DFT results

Q: What does LAK on r²SCAN geometries give for an H atom (neighbours Ga at 1.58 Å (which has 4 O); nearest O at 2.30 and 2.60 Å) at interstitial H (charge -1; as H on metal; nearest metals Ga at 1.6 Å, In at 2.7 Å, Ga at 2.7 Å, Ga at 2.9 Å and Zn at 2.9 Å) in amorphous InGaZnO4 of low density (5.24 g/cm³) (remark: such values missed their lab check, which had only other elements; a learned potential made the glass; usually not the lowest form at this charge)?
A: The ²H quadrupole coupling constant C_Q is 0.069 MHz and the quadrupolar asymmetry parameter ηQ is 0.10.